La₃NOS₂ (space group #12) (shear strain of +2.25% between the [100] and [010] directions) was studied in PBEsol, where its lowest zone-center optical phonon frequency (negative if imaginary) equals 62.52 cm-1, its mean high-frequency relative permittivity equals 6.355 and its static refractive index n(0) averaged over directions equals 2.521. Within HISS, MgRh2NiC (space group P4/mmm) (-2.4% biaxial strain in the (110) plane) is found to have a lowest zone-center optical phonon frequency (negative if imaginary) of 101.9 cm-1. Within PBEsol, CdAl₂O₄ (space group #62) is found to have a lowest zone-center optical phonon frequency (negative if imaginary) of 73.22 cm-1, a mean high-frequency relative permittivity of 4.117 and a static refractive index n(0) averaged over directions of 2.029. Within HSE06, Sr₄In₆O₁₂Te (space group #217) is found to have a lowest zone-center optical phonon frequency (negative if imaginary) of 42.82 cm-1. I₂Br (space group #5) (uniaxially strained by +1% along [010]) was studied in vdW-DF-C09, where its lowest zone-center optical phonon frequency (negative if imaginary) equals 33.93 cm-1. Cu₄Hg₂SiGeS₈ (space group #6) (uniaxially strained by -0.5% along [100]) was studied in HSE06, where its lowest zone-center optical phonon frequency (negative if imaginary) equals 35.62 cm-1. Within r²SCAN, Na₂PtO₂ (space group #164) is found to have a lowest zone-center optical phonon frequency (negative if imaginary) of 125.3 cm-1. Within PBEsol, PtRhAl₂ (space group #139) is found to have a lowest zone-center optical phonon frequency (negative if imaginary) of 56.58 cm-1. Within PBEsol, AlPS₃Se (space group #1) is found to have a lowest zone-center optical phonon frequency (negative if imaginary) of 76.12 cm-1, a mean high-frequency relative permittivity of 5.876 and a static refractive index n(0) averaged over directions of 2.424. C₃IN (space group #11) (in the C₃BrN lattice) was studied in PET-OMAD-S+D3(BJ) (machine-learned potential), where its lowest zone-center optical phonon frequency (negative if imaginary) equals 52.61 cm-1. Within MACE-MPA-0 (machine-learned potential), Ru₃Ni (space group #25) is found to have a lowest zone-center optical phonon frequency (negative if imaginary) of 110.4 cm-1. hexagonal HfB₂ (uniaxially strained by +1.5% along [112̄0]) was studied in PBEsol, where its lowest zone-center optical phonon frequency (negative if imaginary) equals 441.4 cm-1.